DFT results

According to LDA, the (001) surface of MnCoPt2Ni2 (P2/m) (12.7 Å film) has a work function of 5.41 eV. At the mBEEF level, a (110) slab of tetragonal TiTe4 (P4/mcc) (t_film = 13.7 Å) shows a work function of 4.68 eV. At the HSE06 level, a (100) slab of tetragonal Zr4RhGa (I422) (t_film = 13.3 Å) shows a work function of 3.32 eV. According to GGA-PBEsol, a (001) slab of orthorhombic Co4Ni (Immm) (t_film = 18.3 Å) has a work function of 4.46 eV.